EV93 predicts that the (001) facet of Au4Cu (space group I4/mmm, #139) (thickness t = 9.7 Å) has a calculated energy band gap of 0.00 eV. PBEsol predicts that HgCoC4N4S4 (space group I-4) (remark: doubtful) has a calculated largest energy gap near the Fermi level of 0.999 eV. PBEsol gives Bi at the Te position (Bi_Te) (4-fold site) in ordered In0.5Ga0.5S0.5Te0.5 (space group Pm, #6) (substitution level 1/8) an a-axis lattice constant of 4.716 Å, a b of 4.058 Å, a c of 10.67 Å, an average nearest-neighbor distance at the 4-coordinate dopant site of 2.831 Å and a relative change in volume per atom of -1.222 %. HISS predicts that the (100) facet of Cs2MnF2Cl4 (space group I4/mmm, #139) (thickness t = 10.3 Å) has a valence band maximum below the vacuum level of 8.05 eV. r²SCAN+D4 gives neutral interstitial O (O_i) in BeO (space group P63/m, #176) (supercell of 36 atoms, under beryllium-rich conditions) (remark: doubtful: it includes the strain energy of another functional's geometry) a ΔEf of 8.18 eV. BEEF-vdW predicts that Pb7Se5Te2 (space group C2/m, #12) has a calculated largest energy gap near the Fermi level of 0.443 eV and a calculated gap between the highest occupied and lowest unoccupied levels of 0.443 eV. r²SCAN+rVV10 gives Zn at the Mn position (Zn_Mn) in Ti2MnIr2CoAl2 (space group P-4m2, #115) (substitution level 1/4) (remark: doubtful) an electronic DOS in a window of about ±0.4 eV centered on the Fermi energy of 0.336 states/eV per atom, a spin polarization near the Fermi level of 33.65 %, a net spin magnetization integrated over the cell of 6.999 μB and a maximum site-projected spin moment of 3.698 μB. vdW-DF2 gives LiAgSb2O4 (space group Pm, #6) a reciprocal of the direction-averaged inverse hole effective mass of 4.015 m_0.